Simulation summary

Within PBEsol, Cr3Mo3Si2 [No. 155] (+3% uniaxial strain along [0001], other dimensions held) is found to have an average nearest-neighbor distance of 2.427 angstrom, a shortest Cr nearest-neighbour distance of 2.366 angstrom and a maximum first-shell Cr–neighbour separation r_max of 2.940 angstrom.
Within PBEsol, CsNa2CuSe2 [P4mm] (on the lattice of CsNa2CuTe2) is found to have an average nearest-neighbor distance of 2.748 angstrom and a mean radius of the first coordination shell around the selenium site of 2.725 angstrom.
Within PBE+D3(BJ), MoWS3Se [No. 8] (+3% biaxial strain in the (100) plane, other dimensions held) is found to have an average nearest-neighbor distance of 2.444 angstrom, a shortest W nearest-neighbour distance of 2.414 angstrom and a maximum first-shell W–neighbour separation r_max of 2.546 angstrom.
WCuBa2O6 [No. 225] (+1.2% shear strain between [110] and [001]) was studied in PBEsol, where its average nearest-neighbor distance equals 2.133 angstrom, its shortest W nearest-neighbour distance equals 1.933 angstrom and its maximum first-shell W–neighbour separation r_max equals 1.933 angstrom.
Within r2SCAN, WHf3Si8 [No. 38] (on the lattice of Ti3WSi8) is found to have an average nearest-neighbor distance of 2.476 angstrom and a mean Hf-site bond distance (CN = 10) of 2.661 angstrom.
Within PBEsol, GaBNP [No. 8] (on the lattice of AlBNP) is found to have an average nearest-neighbor distance of 1.785 angstrom and a mean radius of the first coordination shell around the gallium site of 1.951 angstrom.
Within PBEsol, 2H-SiC (-2.25% uniaxial strain along [11-20], other dimensions held) is found to have an average nearest-neighbor distance of 1.864 angstrom, a shortest C nearest-neighbour distance of 1.864 angstrom and a maximum first-shell C–neighbour separation r_max of 1.891 angstrom.
Within PBE+D3(BJ), romarchite (SnO) (+2.4% uniaxial strain along [001], other dimensions held) is found to have an average nearest-neighbor distance of 2.246 angstrom, a shortest Sn nearest-neighbour distance of 2.246 angstrom and a maximum first-shell Sn–neighbour separation r_max of 2.246 angstrom.
FeCo2Si [Fm-3m] (+1% biaxial strain in the (001) plane, other dimensions held) was studied in PBEsol, where its average nearest-neighbor distance equals 2.426 angstrom, its shortest Si nearest-neighbour distance equals 2.426 angstrom and its maximum first-shell Si–neighbour separation r_max equals 2.426 angstrom.
Ir2Pt2SiGe3 [No. 6] (on the lattice of Pt2Ni2SiGe3) was studied in PBE, where its average nearest-neighbor distance equals 2.439 angstrom and its mean Ir-site bond distance (CN = 10) equals 2.671 angstrom.
Within PBE, a two-dimensional (2D) nanosheet of MoWTe4 (-0.8% biaxial strain in its plane) is found to have an average nearest-neighbor distance of 2.726 angstrom, a vertical distance between the top and bottom atoms of 3.640 angstrom, a shortest Mo nearest-neighbour distance of 2.725 angstrom and a maximum first-shell Mo–neighbour separation r_max of 2.727 angstrom.
Within PBE, Ga2Zr [No. 70] (on the lattice of ZrSn2) is found to have an average nearest-neighbor distance of 2.958 angstrom and a mean Ga-site bond distance (CN = 10) of 3.173 angstrom.
AuInSb2 [No. 156] (on the lattice of InGaSb2) was studied in PBEsol, where its average nearest-neighbor distance equals 2.695 angstrom and its mean Au-site bond distance (CN = 4) equals 2.672 angstrom.
Within PBEsol, GaSbAs2 [No. 160] (on the lattice of GaAlAs2) is found to have an average nearest-neighbor distance of 2.671 angstrom and a mean Sb-site bond distance (CN = 4) of 2.833 angstrom.
ZrTiCaBaO6 [No. 216] (on the lattice of SrCaTiZrO6) was studied in r2SCAN, where its average nearest-neighbor distance equals 2.134 angstrom and its mean Ba-site bond distance (CN = 12) equals 2.834 angstrom.
Within PBEsol, Ti4CN [No. 119] (+1% biaxial strain in the (001) plane, other dimensions held) is found to have an average nearest-neighbor distance of 2.054 angstrom, a shortest Ti nearest-neighbour distance of 2.043 angstrom and a maximum first-shell Ti–neighbour separation r_max of 2.105 angstrom.